Simulation summary

formula & space group & system & method & result \\
\hline
La3Ga5O12 & Ia-3d & at 600 K & r2SCAN & frequency at 50% cumulative lattice thermal conductivity 44 cm⁻¹; frequency at 90% cumulative lattice thermal conductivity 101 cm⁻¹ \\
cesium uranyl bromide & P2$_{1}$/c, no. 14 & for T = 300 K & r2SCAN+rVV10 & frequency at 90% cumulative lattice thermal conductivity 77 cm⁻¹ \\
CaB$_{5}$O$_{7}$F$_{3}$ & Cmc2$_{1}$, no. 36 & for T = 300 K & r2SCAN & frequency at 50% cumulative lattice thermal conductivity 71 cm⁻¹ \\
Sc2(SeO3)3 & P63/m & at 300 K & r2SCAN & frequency at 90% cumulative lattice thermal conductivity 166 cm⁻¹ \\
Ni3Se4O10Cl2 & C2/m & at 300 K & r2SCAN+U & frequency at 90% cumulative lattice thermal conductivity 246 cm⁻¹ \\
uranyl hydroxide & Cmce, no. 64 & for T = 300 K & r2SCAN+rVV10 & frequency at 90% cumulative lattice thermal conductivity 185 cm⁻¹ \\
cobalt metaphosphate & C2/c, no. 15 & for T = 300 K & r2SCAN+U & frequency at 90% cumulative lattice thermal conductivity 199 cm⁻¹ \\
GaNb3(PO4)6 & R3 & at 300 K & r2SCAN & frequency at 50% cumulative lattice thermal conductivity 80 cm⁻¹; frequency at 90% cumulative lattice thermal conductivity 234 cm⁻¹ \\
Ca$_{3}$Mo$_{2}$Si$_{3}$O$_{12}$ & Ia$\bar{3}$d, no. 230 & for T = 300 K & r2SCAN+U & frequency at 50% cumulative lattice thermal conductivity 69 cm⁻¹; frequency at 90% cumulative lattice thermal conductivity 199 cm⁻¹ \\
AgP$_{3}$O$_{9}$ & C222$_{1}$, no. 20 & for T = 300 K & r2SCAN & frequency at 50% cumulative lattice thermal conductivity 58 cm⁻¹ \\
Bi$_{2}$Cu$_{5}$B$_{4}$O$_{14}$ & P$\bar{1}$, no. 2 & for T = 300 K & r2SCAN & frequency at 90% cumulative lattice thermal conductivity 200 cm⁻¹ \\
cesium nickel hexacyanoferrate(II) & Fm$\bar{3}$m, no. 225 & for T = 300 K & r2SCAN & frequency at 50% cumulative lattice thermal conductivity 109 cm⁻¹; frequency at 90% cumulative lattice thermal conductivity 232 cm⁻¹ \\
K3Lu(PO4)2 & P21/m & at 300 K & r2SCAN & frequency at 50% cumulative lattice thermal conductivity 47 cm⁻¹ \\
Ag$_{2}$MnTeO$_{6}$ & R3, no. 146 & for T = 600 K & r2SCAN+U & frequency at 50% cumulative lattice thermal conductivity 103 cm⁻¹; frequency at 90% cumulative lattice thermal conductivity 325 cm⁻¹ \\
CuBSe$_{2}$ & C2/m, no. 12 & for T = 600 K & r2SCAN & frequency at 90% cumulative lattice thermal conductivity 193 cm⁻¹ \\
iridium triarsenide & Im$\bar{3}$, no. 204 & for T = 300 K & r2SCAN & frequency at 50% cumulative lattice thermal conductivity 55 cm⁻¹; frequency at 90% cumulative lattice thermal conductivity 121 cm⁻¹ \\
alpha-BiBO & - & for T = 300 K & r2SCAN & frequency at 50% cumulative lattice thermal conductivity 56 cm⁻¹; frequency at 90% cumulative lattice thermal conductivity 517 cm⁻¹ \\
Ba$_{2}$BN$_{2}$F & Pnma, no. 62 & for T = 300 K & r2SCAN & frequency at 50% cumulative lattice thermal conductivity 37 cm⁻¹ \\
KNaAl$_{2}$O(AsO$_{4}$)$_{2}$ & Pnma, no. 62 & for T = 300 K & r2SCAN & frequency at 50% cumulative lattice thermal conductivity 246 cm⁻¹ \\
Li2CN2 & I4/mmm & at 600 K & r2SCAN & frequency at 90% cumulative lattice thermal conductivity 281 cm⁻¹ \\
palladium sulfite & P2$_{1}$/m, no. 11 & for T = 600 K & r2SCAN+rVV10 & frequency at 90% cumulative lattice thermal conductivity 180 cm⁻¹ \\
CuCrF$_{6}$ & R$\bar{3}$, no. 148 & for T = 300 K & r2SCAN+U & frequency at 50% cumulative lattice thermal conductivity 91 cm⁻¹; frequency at 90% cumulative lattice thermal conductivity 200 cm⁻¹ \\
double perovskite strontium aluminum niobate & - & for T = 600 K & r2SCAN & frequency at 50% cumulative lattice thermal conductivity 163 cm⁻¹; frequency at 90% cumulative lattice thermal conductivity 401 cm⁻¹ \\
Rb$_{2}$PdC$_{2}$ & P$\bar{3}$m1, no. 164 & for T = 300 K & r2SCAN & frequency at 50% cumulative lattice thermal conductivity 69 cm⁻¹; frequency at 90% cumulative lattice thermal conductivity 372 cm⁻¹ \\
Sm$_{2}$Zn(SO$_{4}$)$_{2}$(TeO$_{3}$)$_{2}$ & P$\bar{1}$, no. 2 & for T = 300 K & r2SCAN & frequency at 90% cumulative lattice thermal conductivity 152 cm⁻¹ \\
In2(CN2)3 & R-3c & at 300 K & r2SCAN & frequency at 50% cumulative lattice thermal conductivity 51 cm⁻¹; frequency at 90% cumulative lattice thermal conductivity 160 cm⁻¹ \\
CsErP2O7 & P21/c & at 300 K & r2SCAN & frequency at 90% cumulative lattice thermal conductivity 253 cm⁻¹ \\
SnO(SeO$_{3}$) & Ima2, no. 46 & for T = 300 K & r2SCAN & frequency at 50% cumulative lattice thermal conductivity 53 cm⁻¹; frequency at 90% cumulative lattice thermal conductivity 311 cm⁻¹ \\
lithium dihydrogen phosphite & Pna2$_{1}$, no. 33 & for T = 300 K & r2SCAN & frequency at 50% cumulative lattice thermal conductivity 58 cm⁻¹ \\
CuF3 & Im-3 & at 600 K & r2SCAN & frequency at 50% cumulative lattice thermal conductivity 83 cm⁻¹; frequency at 90% cumulative lattice thermal conductivity 327 cm⁻¹ \\
heidornite (Na$_{2}$Ca$_{3}$B$_{5}$O$_{8}$(SO$_{4}$)$_{2}$(OH)$_{2}$Cl) & - & for T = 300 K & r2SCAN & frequency at 90% cumulative lattice thermal conductivity 431 cm⁻¹ \\
Zn$_{4}$B$_{6}$O$_{13}$ & I$\bar{4}$3m, no. 217 & for T = 300 K & r2SCAN & frequency at 50% cumulative lattice thermal conductivity 71 cm⁻¹; frequency at 90% cumulative lattice thermal conductivity 148 cm⁻¹ \\